First-principles data

At the PET-MAD-S 1.6 (machine-learned potential) level, monoclinic V2Hf2Si3Ge (#6) (remark: without LO-TO splitting) shows a highest optical phonon frequency at Γ of 475 cm⁻¹.
According to PW91, wurtzite GaSb (P63mc) (-1.5% uniaxial strain along [11-20]) has an atomic volume of 30.0 Å^3/atom.